- orthorhombic ScVTe10 (Amm2): PBE+D3(BJ) formation energy -0.29 eV/atom
- monoclinic ordered SbGaSe2Te0.5S0.5 (Pm): PBE+D3(BJ) formation energy -0.33 eV/atom
- rhombohedral ordered In0.5Ga0.5AlO3 (R3): PBE+D3(BJ) formation energy -2.37 eV/atom
- orthorhombic TiIrSi2 (Pmn2_1): r²SCAN (remark: doubtful: it includes the strain energy of another functional's geometry) formation energy -0.61 eV/atom
- HT-clinoenstatite magnesium metasilicate: GGA-PBEsol formation energy -2.91 eV/atom; vs expt.: MgSiO3 (enstatite, Pbca): formation enthalpy = -3.2109 eV/atom (298 K)
- phenacite-type germanium nitride: PBEsol+D3 (remark: doubtful: it includes the strain energy of another functional's geometry) formation energy -0.19 eV/atom; vs expt.: Ge3N4 (phase not stated): formation enthalpy = -61.9 kJ/mol (298 K)
- SrMg2FeH8 (P-3m1): MACE-MPA-0 (machine-learned potential) formation energy -0.44 eV/atom
- Ge2N2O (Imm2): MACE-MPA-0 (machine-learned potential) formation energy -0.61 eV/atom
- InAl4GaN6 (Cm): PET-MAD-S 1.6 (machine-learned potential) formation energy -1.20 eV/atom
- hexagonal ordered Sr0.5Ca0.5Mg2 (P6_3mc): GGA-PBEsol formation energy -0.11 eV/atom
- cubic CeZr3O8 (Pm-3m): WC (remark: doubtful: it includes the strain energy of another functional's geometry) formation energy -3.46 eV/atom
- hexagonal TiReSi (P-62m): SevenNet-0 (machine-learned potential) formation energy -0.76 eV/atom
- hexagonal palladium silicide: GGA-PBE (remark: doubtful: it includes the strain energy of another functional's geometry) formation energy -0.63 eV/atom; vs expt.: formation enthalpy = -240 kJ/mol (298 K)
- monoclinic Sb4Se3SI4 (Pm): PET-OMat-S+D3(BJ) (machine-learned potential) formation energy -0.49 eV/atom
- orthorhombic ordered Sc0.6Al0.2Ga0.2N (Cmcm): GGA-PBE formation energy -1.27 eV/atom
- Sn2GeSiO8 (C2): r²SCAN formation energy -1.93 eV/atom
- orthorhombic hafnium germanate (Pmn2_1): MACE-MPA-0 (machine-learned potential) formation energy -2.64 eV/atom
- hexagonal ordered Sr0.5Ca0.5O (P-6m2): GGA-PBEsol formation energy -2.82 eV/atom
- orthorhombic ordered CdS0.25Se0.25Te0.5 (Pmm2): GGA-PBEsol formation energy -0.46 eV/atom
- triclinic TaVTe5Se3 (P1): PET-OMat-S (machine-learned potential) formation energy -0.32 eV/atom
- monoclinic Ge2Sb2Se2S3 (Cm): GGA-PBEsol (remark: doubtful: it includes the strain energy of another functional's geometry) formation energy -0.23 eV/atom
- rhombohedral BiSbSTe2 (R3m): revPBE+D3 formation energy -0.22 eV/atom
- BaSrZr2O6 (Amm2): rev-vdW-DF2 (remark: doubtful: it includes the strain energy of another functional's geometry) formation energy -3.52 eV/atom
- Co3PtSi4 (R3): GGA-PBEsol formation energy -0.61 eV/atom
- Mn3Ir (P63/mmc): r2SCAN+rVV10 formation energy 0.12 eV/atom
- orthorhombic ordered Hf0.5Zr0.5Si (Pmn2_1): GGA-PBE (remark: doubtful: it includes the strain energy of another functional's geometry) formation energy -0.88 eV/atom
- monoclinic ordered Sb2S0.5Se1.5Te (Cm), isolated sheet, 1 layer: SevenNet-0+D3(BJ) (machine-learned potential) formation energy -0.19 eV/atom
- MgO (Fm-3m): LAK (remark: doubtful: it includes the strain energy of another functional's geometry) formation energy -3.02 eV/atom; vs expt.: formation enthalpy = -603 kJ/mol (from combustion enthalpy of the element)
- trigonal In5GaP6 (P3m1): r²SCAN (remark: doubtful: it includes the strain energy of another functional's geometry) formation energy -0.38 eV/atom
- cubic ordered PbTe0.25Se0.75 (Pm-3m): PET-MAD-S 1.6 (machine-learned potential) formation energy -0.62 eV/atom
- monoclinic ordered Mg0.5Cd0.5Se0.5S0.5 (Cm): LDA formation energy -0.94 eV/atom
- monoclinic SnPbPCl (P2/m): GGA-PBEsol formation energy -0.40 eV/atom